First-principles data

formula & case & functional & remark & result \\
\hline
free-standing (110) slab of monoclinic (P21/c) Hf0.5Zr0.5O2 with 8 cation layers & Hf and Zr on alternate atomic planes, top and bottom surfaces each with 1 × (2 F in place of one O) per 38 Å² cell & one-shot HSE06 on r2SCAN+rVV10 orbitals and geometries & not checked against measurements; the k-mesh can miss a band edge & ionization energy of the surface with the higher vacuum level 9.07 eV; IE (lower-E_vac face) 9.02 eV; E_vac − E_CBM at the surface with the higher vacuum level 3.52 eV; electron affinity χ at the face with the lower vacuum level 3.47 eV; calculated E_gap (counting any surface states) 5.55 eV \\
a free-standing (110) film of 6 cation layers cut from tetragonal (P42/nmc) ZrO2 & indexed on a 3.6 × 3.6 × 5.2 Å cell, with 2 × (O added as a peroxide) on each face per 26 Å² cell & HSE06 on r2SCAN+rVV10 geometries & this method missed its lab check; the k-mesh can miss a band edge & IE from the bulk valence band edge (two-face mean) 9.20 eV \\
a free-standing (111) film of 5 cation layers cut from monoclinic (P21/c) HfO2 & with 1 HCl taken up on each face per 49 Å² cell & r2SCAN+rVV10 & the same calculation in HSE06 missed its lab check; sensitive to the arrangement of H; the k-mesh can miss a band edge & IE from the bulk valence band edge (two-face mean) 8.13 eV \\